DFT results

tungsten bronze K2YNb5O15 by HSE => theoretical Eg 3.3 eV